Q: What does r²SCAN give for the Σ11 (995)/(-3 -3 13)[1-10] asymmetric tilt grain boundary in diamond-cubic Si?
A: The shortest distance between two silicon atoms is 2.29 Å.